Simulation summary

Ta diffusion along the Σ11 (113)[1-10] symmetric tilt grain boundary in fcc Ir | PBEsol (remark: the same calculation in r2SCAN missed its lab check) | migration barrier of the pair of substitutional Ta and a vacancy on Ir sites (along [1-10]): 1.50 eV | migration barrier of the pair of substitutional Ta and a vacancy on Ir sites (along [33-2]): 2.72 eV